DFT results

Compound, Symmetry, System, Theory, Remark, Result
Mn0.5In0.5Pd3, I4/mmm, random alloy, DFT-r2SCAN, -, volume 15.4 Å³ per atom
hexagonal Nb3YS6(10-10), "P63/mcm, hexagonal", "top layer NbS2, then YNbS2", DFT-r2SCAN, -, theoretical gap at face 0.20 eV
orthorhombic Pd2CoSe2(110), "Ibam, orthorhombic", "top layer half a plane of Pd, then Se", DFT-r2SCAN, -, outer atoms move out from slab middle (Pd) -0.50 Å
tetragonal ZnCdMg2S4, "I-42m, tetragonal", Mg_Zn defect, DD-RSH-CAM, further charges may be stable, transition level above valence band (+2/0) 0.44 eV; transition level below conduction band (+2/0) 3.86 eV
tetragonal ordered Hf0.25Zr0.75O2, "I-42m, tetragonal", Al_Hf defect, r2SCAN with HSE06 band edges, -, zero phonon line (electron capture at charge 0) 4.83 eV; relaxation energy (electron capture at charge 0) 1.78 eV; mean phonon energy (electron capture at charge 0) 50 meV; lower bound on the Huang Rhys factor (electron capture at charge 0) 35.4; classical barrier to nonradiative capture (electron capture at charge 0) 1.30 eV; emission peak if radiative (electron capture at charge 0) 3.04 eV
anti-ReO3 Cu3N, -, -, r2SCAN with HSE06 band edges, -, p type limit above valence band 0.62 eV; n type limit below conduction band -0.45 eV
CuIn2AsTe2, I-4m2, "(001) surface, ending in half a plane of Cu over Te", r2SCAN+rVV10, -, surface energy 0.41 J/m²
monoclinic ScBiS3, "P21/m, monoclinic", Fe_Sc defect, r2SCAN+rVV10 with HSE06 band edges, -, zero phonon line (hole capture at charge -1) 0.91 eV; relaxation energy (hole capture at charge -1) 0.28 eV; mean phonon energy (hole capture at charge -1) 30 meV; lower bound on the Huang Rhys factor (hole capture at charge -1) 9.3; classical barrier to nonradiative capture (hole capture at charge -1) 0.35 eV; emission peak if radiative (hole capture at charge -1) 0.63 eV